{"compound": "diamond-cubic Ge", "space_group": "Fd-3m", "system": "substitutional Ti (Ti_Ge), charge-neutral", "method": "r2SCAN meta-GGA", "Ti displacement from the ideal lattice site [Å]": 0.00}
{"compound": "bixbyite In2O3", "system": "Ti-for-In substitution (Ti_In), In site with C2 symmetry, charge state +1", "method": "r2SCAN meta-GGA", "Ti displacement from the ideal lattice site [Å]": 0.03}
{"compound": "wurtzite ZnO", "system": "Ti-for-Zn substitution (Ti_Zn), in the q = +2 charge state", "method": "r2SCAN meta-GGA", "Ti displacement from the ideal lattice site [Å]": 0.01}
{"compound": "ZnInGaO4", "space_group": "R3m", "system": "Ti-for-Ga substitution (Ti_Ga), modeled as ordered, charge state q = +1", "method": "r2SCAN meta-GGA", "Ti displacement from the ideal lattice site [Å]": 0.01}
{"compound": "β-Ga2O3", "space_group": "C2/m", "system": "Ti-for-Ga substitution (Ti_Ga), defect with net charge +1 on a six-coordinate (octahedral) Ga site", "method": "r2SCAN meta-GGA", "Ti displacement from the ideal lattice site [Å]": 0.06}